subsurface carbon occupying an interstitial position in Rh(100), C areal density 1.7 nm⁻², energetically preferred site in the top 2.15 Å of the solid / BEEF-vdW on rescaled rev-vdW-DF2 geometries (remark: the same calculation in rev-vdW-DF2 missed its lab check on pure metals) / reaction energy for CH₄(g) → C(absorbed) + 2 H₂(g) (negative if exothermic) 2.00 eV / energy with respect to surface-adsorbed C 1.17 eV
isolated slab with 8 metal-atom layers built from bulk P42/nmc HfO₂ in the (112) orientation, 2 adsorbed H₂O per face per 36 Å² surface unit cell, indices based on a 3.6 × 3.6 × 5.2 Å unit cell / one-shot HSE06 on r2SCAN+rVV10 orbitals and geometries (remark: not checked against measurements; it may have no barrier to the lower form; only metastable) / energy with respect to the bulk monoclinic (P21/c) phase and isolated H₂O at 0 K 223.5 meV per cation